r2SCAN+rVV10 gives EuRbSb in P4/nmm an electron effective mass for density of states calculations of 0.83 m_e, a N_c at 300 K of 1.9e+19 per cm³, a separation between the lowest conduction band and the next one of the same spin of 0.00 eV, an energy of the opposite-spin conduction band minimum above the CBM of 0.41 eV, a hole effective mass m_p* of 43 m_e and a hole DOS effective mass of 38 m_e.